crystal; space group; system; theory; remark; result
monoclinic ZrO2; P21/c; Al on Zr's site next to C on O's site, charge 0, spin 1/2, on the O site with 3 Zr at a mean 2.09 Å, about C1 symmetry, nucleus: O with 3 Zr at 2.10 to 2.19 Å, 2.76 Å from the atom with the most spin; r2SCAN on HSE06 geometries; this charge is never the stable one; "quadrupole coupling eQVzz/h of ¹⁷O 0.50 MHz; net spin on the atom (in its Voronoi cell) 0.037 electrons"
monoclinic HfO₂; -; Sn-on-Hf substitution paired with a Nb-on-Hf substitution, charge 0, spin 1/2, about C1 symmetry, nucleus: O with 1 Nb at 2.16 Å and 3 Hf at 2.16 to 2.26 Å, 2.16 Å from the atom with the most spin; r2SCAN on HSE06 geometries; -; "quadrupole coupling eQVzz/h of ¹⁷O -1.06 MHz; net spin on the atom (in its Voronoi cell) 0.038 electrons"
α-Al2O3; R-3c; Os on Al's site, charge +2, spin 3/2, about C3 symmetry, nucleus: O with 3 Al at 1.92 to 2.11 Å and 1 Os at 1.96 Å, 1.96 Å from the atom with the most spin, mean of 3 alike; PBEsol on HSE06 geometries; the sign means little, as η is near 1; quadrupole coupling eQVzz/h of ¹⁷O -3.02 MHz
HfSiO₄; I4₁/amd; interstitial H atom paired with an Al-on-Si substitution, charge -1, spin 1/2, about C1 symmetry, nucleus: O with 1 Si at 1.64 Å and 2 Hf at 2.10 to 2.32 Å, 1.92 Å from the atom with the most spin; r2SCAN on HSE06 geometries; this charge is never the stable one; "quadrupole coupling eQVzz/h of ¹⁷O -2.56 MHz; net spin on the atom (in its Voronoi cell) 0.119 electrons"